DFT results

FeW3 (Fm-3m) | PBEsol (remark: without LO-TO splitting) | top zone-centre optical mode 207 1/cm
NbWSi4 (Cmmm) | PBEsol (remark: without LO-TO splitting) | top zone-centre optical mode 401 1/cm
MoSeTe (R3m) | PBE+D3(BJ) (remark: without LO-TO splitting) | top zone-centre optical mode 316 1/cm
InAlO3 (R3c) | SevenNet-l3i5 (machine-learned potential) (remark: without LO-TO splitting) | top zone-centre optical mode 668 1/cm
OsRuB4 (Pmm2) | PET-OMat-S (machine-learned potential) (remark: without LO-TO splitting) | top zone-centre optical mode 808 1/cm
RuNiGeSi (P21) | PBEsol (remark: without LO-TO splitting) | top zone-centre optical mode 380 1/cm
Al2NP (P3m1) | PBEsol (remark: without LO-TO splitting) | top zone-centre optical mode 636 1/cm
PdPt5Ge3 (Amm2) | PET-OMat-S (machine-learned potential) (remark: without LO-TO splitting) | top zone-centre optical mode 242 1/cm
W2GeSi3 (Amm2) | PET-OMAD-S (machine-learned potential) (remark: without LO-TO splitting) | top zone-centre optical mode 403 1/cm
Ga2TeSe (P3m1) | MACE-MPA-0+D3(BJ) (machine-learned potential) (remark: without LO-TO splitting) | top zone-centre optical mode 272 1/cm
MgZn5O6 (P31m) | rigid-ion Morse (force field) (remark: without LO-TO splitting) | top zone-centre optical mode 653 1/cm
GaAlNP (P3m1) | PET-MAD-S 1.6 (machine-learned potential) (remark: without LO-TO splitting) | top zone-centre optical mode 677 1/cm